First-principles data

Compound  Space group  Theory  CBM effective mass [m0]
PbGeO₂  Cmc2₁, No. 36  PBE  0.40